Simulation summary

formula; space group; case; theory; result
Cs2NaMnH6; P-3m1; under biaxial strain of +1.5% in the (0001) plane; AM05; volume 20.2 Å³/atom
6R-tantalum disulfide; R3m; -1.6% axial strain in the [1-100] direction; r²SCAN+D3(BJ); theoretical band gap 0.00 eV
FeGaAl; I4mm; under 2 GPa pressure; OFR2; volume 12.2 Å³/atom
CuMoF6; P63/mmc; -; r2SCAN meta-GGA; E_form -2.06 eV atom⁻¹